Computed values

Task: estimate the PBEsol result for tetragonal InAlP2 [P-4m2, no. 115].
Answer: lattice parameter a 4.008 Å, c-axis length 5.665 Å, crystallographic density D_x 3.718 g/cm3, mean NN distance 2.420 Å, shortest Al nearest-neighbour distance 2.385 Å and maximum distance from Al to its first-shell neighbors 2.385 Å

Task: estimate the vdW-DF-cx result for tetragonal MgPbSe2 [P4mm, no. 99] (external pressure of 2 GPa).
Answer: volume 25.7 A^3/atom

Q: What does PBE give for tetragonal Li5AgO2S [P4/mmm, no. 123] (uniaxially strained by +1.5% along [100], zero transverse strain)?
A: The theoretical min. direct gap is 2.612 eV.

Q: What does HSE06 give for orthorhombic Sr2InVS6 [Pmm2, no. 25]?
A: The theoretical min. direct gap is 1.143 eV.

Q: What does PET-OMat-S (machine-learned potential) give for 3C-SiC (-2.4% axial strain in the [001] direction)?
A: The strain energy per atom is 5.971 meV/atom and the applied uniaxial stress (σ > 0 for tension) is -7.434 GPa.

Task: estimate the PBE result for LaCoSb3 [C2/m].
Answer: DOS within ~0.2 eV of E_F 0.450 states/eV per atom

Task: estimate the PBE+U result for monoclinic Na8Cu3Mn2O10 [Cm, no. 8].
Answer: magnetic moment per atom 0.48 μB/atom

Task: estimate the LDA result for cubic BaCaTi2O6 [Fm-3m, no. 225].
Answer: volume 11.7 A^3/atom